* tetragonal ordered Hf0.2Zr0.8N (I4/m): MACE-MPA-0 (machine-learned potential) shear modulus (Hill average) 128.3 GPa, Young's modulus (Hill average) 329.8 GPa, elastic constant C11 464.7 GPa, elastic constant C12 162.6 GPa, elastic constant C13 137.8 GPa, elastic constant C33 493.7 GPa
* CdZrN2 (R-3m): DFT-PBE shear modulus (Hill average) 55.33 GPa, Young's modulus (Hill average) 149.6 GPa, elastic constant C11 352.8 GPa, elastic constant C12 105.8 GPa, elastic constant C13 89.18 GPa
* SnSiO4 (Cc): MACE-MPA-0 (machine-learned potential) shear modulus (Hill average) 15.62 GPa, Young's modulus (Hill average) 38.16 GPa, Poisson's ratio (Hill average) 0.222, longitudinal speed of sound in a polycrystal 3.725 km/s, transverse speed of sound in a polycrystal 2.227 km/s, elastic Debye temperature 277.3 K
* tetragonal MnFe2Al (I4/mmm): PET-OMat-S (machine-learned potential) shear modulus (Hill average) 123.2 GPa, Young's modulus (Hill average) 313.2 GPa, Poisson's ratio (Hill average) 0.271, longitudinal speed of sound in a polycrystal 7.477 km/s, transverse speed of sound in a polycrystal 4.193 km/s, elastic Debye temperature 616.1 K
* PdIn (Pm-3m): SevenNet-l3i5 (machine-learned potential) shear modulus (Hill average) 7.34 GPa, Young's modulus (Hill average) 21.55 GPa, elastic constant C11 115.2 GPa, elastic constant C12 114.8 GPa, elastic constant C44 23.56 GPa, Poisson's ratio (Hill average) 0.469
* IrPt2NiSi4 (Pm): MACE-MPA-0 (machine-learned potential) shear modulus (Hill average) 82.20 GPa, Young's modulus (Hill average) 215.5 GPa, Poisson's ratio (Hill average) 0.311, longitudinal speed of sound in a polycrystal 5.239 km/s, transverse speed of sound in a polycrystal 2.744 km/s, elastic Debye temperature 376.2 K
* Co2FeAl (Cmcm): PET-OMat-S (machine-learned potential) shear modulus (Hill average) 99.13 GPa, Young's modulus (Hill average) 251.8 GPa, highest zone-centre vibration of the computed cell 377.3 cm⁻¹, energy relative to the Cmmm order with 50% unlike pairs -12.30 meV/atom
* hexagonal Mg2Co (P6_222): MACE-MPA-0 (machine-learned potential) shear modulus (Hill average) 24.19 GPa, Young's modulus (Hill average) 64.52 GPa, elastic constant C11 106.2 GPa, elastic constant C12 51.19 GPa, elastic constant C13 37.61 GPa, elastic constant C33 116.1 GPa
* trigonal In2Ga2S2TeSe (P3): PET-MAD-S 1.6+D3(BJ) (machine-learned potential) shear modulus (Hill average) 13.33 GPa, Young's modulus (Hill average) 33.82 GPa, highest zone-centre vibration of the computed cell 331.9 cm⁻¹, energy relative to the P31m order 0.036 meV/atom
* L10 CoNi: PET-OMat-S (machine-learned potential) shear modulus (Hill average) 94.28 GPa, Young's modulus (Hill average) 243.2 GPa, elastic constant C11 367.1 GPa, elastic constant C12 75.80 GPa, elastic constant C13 143.9 GPa, elastic constant C33 276.8 GPa; vs experimental value: CoNi (fcc, Fm-3m): shear modulus 69.6 GPa, Young's modulus 183.4 GPa (tensile test)
* monoclinic In3Ga2AlAs6 (Cm): MACE-MPA-0 (machine-learned potential) shear modulus (Hill average) 24.33 GPa, Young's modulus (Hill average) 63.89 GPa, Poisson's ratio (Hill average) 0.313, Vickers hardness (empirical estimate) 3.675 GPa, longitudinal speed of sound in a polycrystal 4.228 km/s, transverse speed of sound in a polycrystal 2.207 km/s
* zinc-blende Si0.5Ge0.5: MACE-MPA-0 (machine-learned potential) shear modulus (Hill average) 42.90 GPa, Young's modulus (Hill average) 108.1 GPa, elastic constant C11 115.4 GPa, elastic constant C12 55.11 GPa, elastic constant C44 54.33 GPa, Poisson's ratio (Hill average) 0.260